Formula & Space group & Method & Remark & Result \\
\hline
ZrZnIn$_{2}$ & P4/mmm & HSE06 & - & C$_{13}$ 56.48 GPa; C$_{33}$ 170.8 GPa; C$_{44}$ 56.67 GPa; Voigt-Reuss-Hill Poisson ratio ν$_{VRH}$ 0.243; longitudinal sound velocity v$_{l}$ (polycrystalline) 4.588 km/s; aggregate shear-wave velocity V$_{S}$ 2.672 km/s \\
Mg$_{2}$ScPb & P4/mmm & HSE06 & - & C$_{13}$ 25.83 GPa; C$_{33}$ 91.90 GPa; C$_{44}$ 44.41 GPa; Voigt-Reuss-Hill Poisson ratio ν$_{VRH}$ 0.206; longitudinal sound velocity v$_{l}$ (polycrystalline) 4.397 km/s; aggregate shear-wave velocity V$_{S}$ 2.674 km/s \\
SrSn$_{2}$Te$_{3}$ & P$\bar{3}$m1 & PBEsol & - & C$_{13}$ 33.55 GPa; C$_{33}$ 64.53 GPa; C$_{44}$ 40.73 GPa; Voigt-Reuss-Hill Poisson ratio ν$_{VRH}$ 0.254; longitudinal sound velocity v$_{l}$ (polycrystalline) 3.580 km/s; aggregate shear-wave velocity V$_{S}$ 2.056 km/s \\
PtIrAl$_{2}$ & I$\bar{4}$m2 & PBEsol & - & C$_{13}$ 155.3 GPa; C$_{33}$ 302.3 GPa; C$_{44}$ 14.49 GPa; Drude plasma energy ħω_p averaged over directions 5.292 eV; intraband plasma frequency ω$_{p}$ (E ∥ ab) 5.513 eV; Drude ħω_p (c-axis component) 4.820 eV \\
PtCu$_{2}$Ga & P4/mmm & HSE06 & - & C$_{13}$ 132.3 GPa; C$_{33}$ 197.7 GPa; C$_{44}$ 65.56 GPa; Voigt-Reuss-Hill Poisson ratio ν$_{VRH}$ 0.361; longitudinal sound velocity v$_{l}$ (polycrystalline) 4.339 km/s; aggregate shear-wave velocity V$_{S}$ 2.021 km/s \\
ordered Mg$_{0.25}$Cd$_{0.25}$Zn$_{0.5}$Te & R3m & PBEsol & - & C$_{13}$ 28.18 GPa; C$_{33}$ 78.01 GPa; C$_{44}$ 14.32 GPa; Voigt-Reuss-Hill Poisson ratio ν$_{VRH}$ 0.327; longitudinal sound velocity v$_{l}$ (polycrystalline) 3.544 km/s; aggregate shear-wave velocity V$_{S}$ 1.798 km/s \\
Ba$_{2}$V$_{2}$Se$_{2}$OF$_{2}$ & I4/mmm & PBEsol & not the ground state; doubtful: it relaxed to a cell whose proportions differ from the given one's by over 8% & C$_{13}$ 52.50 GPa; C$_{33}$ 98.27 GPa; C$_{44}$ 49.81 GPa; maximum atom-resolved spin moment 0.904 Bohr magnetons; Voigt-Reuss-Hill Poisson ratio ν$_{VRH}$ 0.255; longitudinal sound velocity v$_{l}$ (polycrystalline) 4.838 km/s \\
KScTe$_{2}$ & R$\bar{3}$m & WC & - & C$_{13}$ 19.38 GPa; C$_{33}$ 54.70 GPa; C$_{44}$ 20.69 GPa; Voigt-Reuss-Hill Poisson ratio ν$_{VRH}$ 0.245; longitudinal sound velocity v$_{l}$ (polycrystalline) 3.633 km/s; aggregate shear-wave velocity V$_{S}$ 2.110 km/s \\
Al$_{3}$P$_{2}$As & P3m1 & PBEsol & - & C$_{13}$ 43.63 GPa; C$_{33}$ 157.8 GPa; C$_{44}$ 38.54 GPa; Voigt-Reuss-Hill Poisson ratio ν$_{VRH}$ 0.273; theoretical Vickers hardness (H$_{v}$, empirical model) 6.617 GPa; longitudinal sound velocity v$_{l}$ (polycrystalline) 7.025 km/s \\
BeSiSb$_{2}$ & I$\bar{4}$2d & r²SCAN & - & C$_{13}$ 39.79 GPa; C$_{33}$ 107.3 GPa; C$_{44}$ 53.97 GPa; Voigt-Reuss-Hill Poisson ratio ν$_{VRH}$ 0.211; longitudinal sound velocity v$_{l}$ (polycrystalline) 5.081 km/s; aggregate shear-wave velocity V$_{S}$ 3.074 km/s \\
BaIrGa$_{2}$ & R$\bar{3}$m & PBEsol & - & C$_{13}$ 36.14 GPa; C$_{33}$ 96.81 GPa; C$_{44}$ 24.52 GPa; Drude plasma energy ħω_p averaged over directions 5.116 eV; intraband plasma frequency ω$_{p}$ (E ∥ ab) 5.965 eV; Drude ħω_p (c-axis component) 2.715 eV \\
MgY$_{2}$Ag & P4/mmm & HSE06 & - & C$_{13}$ 36.52 GPa; C$_{33}$ 70.22 GPa; C$_{44}$ 35.52 GPa; Voigt-Reuss-Hill Poisson ratio ν$_{VRH}$ 0.263; longitudinal sound velocity v$_{l}$ (polycrystalline) 4.269 km/s; aggregate shear-wave velocity V$_{S}$ 2.422 km/s \\
ScIn$_{2}$Al & I$\bar{4}$m2 & PBEsol & - & C$_{13}$ 40.70 GPa; C$_{33}$ 131.4 GPa; C$_{44}$ 44.30 GPa; Voigt-Reuss-Hill Poisson ratio ν$_{VRH}$ 0.238; longitudinal sound velocity v$_{l}$ (polycrystalline) 4.747 km/s; aggregate shear-wave velocity V$_{S}$ 2.782 km/s \\
SrIrF6 & R-3 & PBEsol & - & C$_{13}$ 4.05 GPa; C$_{33}$ 21.17 GPa; C$_{44}$ 13.76 GPa; maximum atom-resolved spin moment 0.558 Bohr magnetons; Voigt-Reuss-Hill Poisson ratio ν$_{VRH}$ -0.114; longitudinal sound velocity v$_{l}$ (polycrystalline) 1.736 km/s \\
TiNbZn$_{2}$ & P4/mmm & HSE06 & - & C$_{13}$ 102.8 GPa; C$_{33}$ 189.5 GPa; C$_{44}$ 121.0 GPa; Voigt-Reuss-Hill Poisson ratio ν$_{VRH}$ 0.279; longitudinal sound velocity v$_{l}$ (polycrystalline) 5.615 km/s; aggregate shear-wave velocity V$_{S}$ 3.111 km/s \\
HfAu$_{2}$In & P4/mmm & HSE06 & - & C$_{13}$ 100.3 GPa; C$_{33}$ 136.2 GPa; C$_{44}$ 5.38 GPa; Voigt-Reuss-Hill Poisson ratio ν$_{VRH}$ 0.444; longitudinal sound velocity v$_{l}$ (polycrystalline) 2.872 km/s; aggregate shear-wave velocity V$_{S}$ 0.912 km/s \\